Simulation summary

compound & system & theory & result \\
\hline
gaseous C3H6⁺ & doublet, cation of: propene & ωB97X-D3(BJ) & ZPE correction 2.095 eV \\
gaseous SiF⁺ & singlet, cation of: fluorosilylidyne radical & ωB97X-D3(BJ) & ZPE correction 0.065 eV; harmonic wave number ν̃_harm 1041 cm-1 \\
gaseous PdI2⁺ & doublet, rearranged, cation of: palladium diiodide & ωB97X-D3(BJ) & ZPE correction 0.032 eV \\
gaseous HCNH⁺ & singlet, cation of: iminomethyl radical & ωB97X-D3(BJ) & ZPE correction 0.766 eV; lowest harmonic vibrational wavenumber 697 cm-1; highest harmonic frequency 3644 cm-1 \\
gaseous MgClI & name: chloroiodomagnesium & ωB97X-D3(BJ) & ZPE correction 0.062 eV \\
gaseous TeO2 & name: tellurium dioxide & ωB97X-D3(BJ) & ZPE correction 0.136 eV \\
gaseous Sn(CF3) & name: (trifluoromethyl)tin & ωB97X-D3(BJ) & ZPE correction 0.344 eV; lowest harmonic vibrational wavenumber 123 cm-1; highest harmonic frequency 1167 cm-1 \\
gaseous SiMe(vinyl)⁺ & doublet, cation of: methyl(vinyl)silicon & ωB97X-D3(BJ) & ZPE correction 2.141 eV \\
gaseous BH2I⁻ & doublet, anion of: iodoborane & ωB97X-D3(BJ) & ZPE correction 0.493 eV \\
gaseous SnCl⁺ & singlet, cation of: tin monochloride & ωB97X-D3(BJ) & ZPE correction 0.028 eV; harmonic wave number ν̃_harm 445 cm-1 \\
gaseous CoCl(OH)⁺ & quintet, cation of: chloro(hydroxo)cobalt & ωB97X-D3(BJ) & ZPE correction 0.360 eV; lowest harmonic vibrational wavenumber 55 cm-1; highest harmonic frequency 3824 cm-1 \\
gaseous RhBr4⁺ & singlet, cation of: rhodium tetrabromide & ωB97X-D3(BJ) & ZPE correction 0.100 eV; lowest harmonic vibrational wavenumber 54 cm-1; highest harmonic frequency 346 cm-1 \\